Computed values

magnesium chloride [P-4m2]; r2SCAN+rVV10; magnetic moment: 0.00 μB per atom
CoGa₂N₃ [P-4m2]; r2SCAN meta-GGA; magnetic moment: 0.00 μB per atom
SrLa₃Al₄O₁₂ [R-3m]; r2SCAN meta-GGA (remark: the magnetic order is undecided); magnetic moment: 0.00 μB per atom
MgTi₇Al₈ [I4/mmm]; r2SCAN meta-GGA (remark: the magnetic order is undecided); magnetic moment: 0.18 μB per atom
MgCd₂Se₃ [Imm2]; r2SCAN+rVV10; magnetic moment: 0.00 μB per atom
Na₂(NH₃)H₂ [Cm]; r2SCAN+rVV10; magnetic moment: 0.00 μB per atom
Ca₂O(SO₄) [P2₁/c]; r2SCANh; magnetic moment: 0.00 μB per atom
ordered Ga₀.₅Al₀.₅N [R3m]; HSE06 hybrid DFT; magnetic moment: 0.00 μB per atom
Hf₄VTe₄ [I4/m]; DFT (PBEsol); magnetic moment: 0.00 μB per atom
TiV₃Ni₁₂ [P4/mmm]; r2SCAN meta-GGA; magnetic moment: 0.00 μB per atom
LuCu₃O₆ [C2/m]; r2SCAN meta-GGA; magnetic moment: 0.00 μB per atom
CsRbBeSiTe4 [C2]; r2SCAN+rVV10; magnetic moment: 0.00 μB per atom
Sc₂CSe [Fd-3m]; r2SCAN meta-GGA; magnetic moment: 0.00 μB per atom
LaLuSb [I4/mmm]; r2SCAN meta-GGA; magnetic moment: 0.00 μB per atom
Tl3CdICl4 [C2/m]; r2SCAN+rVV10; magnetic moment: 0.00 μB per atom
Ba₂₆TmO₂₆N [Fm-3m]; r2SCAN0 (remark: 4f moments left out); magnetic moment: 0.00 μB per atom
Sc₃Ga₅O₁₂ [Ia-3d]; r2SCAN meta-GGA; magnetic moment: 0.00 μB per atom
Y3SiO5N [Cmc21]; r2SCAN meta-GGA; magnetic moment: 0.00 μB per atom
Y₄Bi₃As [P4/nmm]; r2SCAN meta-GGA; magnetic moment: 0.00 μB per atom
Cu₃AuH [Pm-3m]; r2SCAN meta-GGA; magnetic moment: 0.00 μB per atom
RbZr₄O₂N₃ [R-3m]; r2SCAN meta-GGA; magnetic moment: 0.00 μB per atom
Ba₁₀Ag₉Te₁₅ [Cm]; r2SCAN meta-GGA; magnetic moment: 0.00 μB per atom
Ag₄Cd₂Al₃ [R3m]; r2SCAN meta-GGA; magnetic moment: 0.00 μB per atom
tetragonal tantalum [P4₂/mnm]; DFT (PBEsol); magnetic moment: 0.00 μB per atom
Sr₆Ru₅O₁₈ [P2₁/c]; r2SCAN meta-GGA (remark: the magnetic order is undecided); magnetic moment: 0.00 μB per atom
TlCu₁₄In₇Ga₆O₂₈ [P-3]; r2SCANh; magnetic moment: 0.00 μB per atom
TiV₄Ge₃ [I4/mcm]; r2SCAN meta-GGA; magnetic moment: 0.00 μB per atom
Tl₁₁AgSr₁₂Br₂₄Cl₁₂ [Cm]; r2SCAN+rVV10; magnetic moment: 0.00 μB per atom
KCu₆O₈ [P4₂/nmc]; r2SCAN meta-GGA (remark: the magnetic order is undecided); magnetic moment: 0.00 μB per atom
Tl₂Zr₆N₅ [R-3m]; r2SCAN meta-GGA; magnetic moment: 0.00 μB per atom
AcO [P3m1]; r2SCAN+rVV10; magnetic moment: 0.00 μB per atom
Si₁₆O₃₁ [P312]; r2SCAN+rVV10; magnetic moment: 0.00 μB per atom